DFT results

## OsPS [P21/c]
DFT-r2SCAN results
volume per atom: 15 A^3/atom

## FeF2 [I-42d]
r2SCAN+U results
magnetization M: 0.0 μB per atom
observed: FeF2 (amorphous): saturation moment per atom 1.3 μB (film, approximate; saturated at high field, below 21 K, magnetization)

## magnesium indium selenide (MgIn2Se4) [No. 166]
r2SCAN+rVV10 results
volume per atom: 27 A^3/atom

## CsBiTe2 [No. 166]
DFT-PBE results
ρ: 5.88 g/cc
E_coh per atom: 2.65 eV per atom

## cubic K2SiH6 [Fm-3m]
DFT-r2SCAN results
ρ: 1.60 g/cc
decomposition energy (negative if stable): -84 meV per atom
E_coh per atom: 2.52 eV per atom

## rubidium germanium iodide (RbGeI3) [No. 221]
r2SCAN+rVV10 results
ρ: 4.47 g/cc
decomposition energy (negative if stable): 41 meV per atom
E_coh per atom: 2.70 eV per atom

## CaPbN2 [No. 166]
DFT-HSE06 results
computed VBM–CBM gap: 0.9 eV

## Li2BaSiSe4 [No. 152]
HSEsol results
computed VBM–CBM gap: 3.5 eV
observed: Li2BaSiSe4 (tetragonal, I-42m): band gap 2.47 eV